| Crystal | Symmetry | Case | Functional | Remark | Result |
|---|---|---|---|---|---|
| BaMgH4 | Cmcm | Bi substituting for Mg, 1 in 8 | DFT-PBEsol | - | total magnetic moment per cell 1 μB; highest spin moment of any atom 0.086 μB |
| ZrNb3O6 | R-3 | Sc substituting for Zr, 1 in 4 | DFT-r2SCAN | - | total magnetic moment per cell 1 μB; highest spin moment of any atom 0.133 μB |
| Li2SrTa2O7 | I4/mmm | F substituting for O (5-fold site), 1 in 14 | LAK | doubtful | total magnetic moment per cell 0.250 μB; highest spin moment of any atom 0.065 μB |
| NaLaSe<sub>2</sub> (sodium lanthanum selenide) | #166 | neutral La vacancy (V<sub>La</sub>), 52-atom cell | TM | - | total magnetic moment per cell 3 μB; highest spin moment of any atom 0.242 μB |
| PbZnS2 | P3m1 | neutral Pb vacancy (4-fold site), 32-atom cell | BEEF-vdW | doubtful | total magnetic moment per cell 0.445 μB; highest spin moment of any atom 0.097 μB |
| alpha-O<sub>2</sub>Pb | #60 | Pb-site Sc (Sc<sub>Pb</sub>), 1 in 8 | DFT (LDA) | - | total magnetic moment per cell 1.031 μB; highest spin moment of any atom 0.476 μB |
| Cu2MnSiS4 | I-42m | neutral Mn vacancy, 32-atom cell | BEEF-vdW | - | total magnetic moment per cell 13 μB; highest spin moment of any atom 4.204 μB |
| TiTaO<sub>4</sub> (titanium tantalum oxide) | #14 | neutral Ta antisite on the Ti site (Ta<sub>Ti</sub>), 36-atom cell | HISS | - | total magnetic moment per cell 6.996 μB |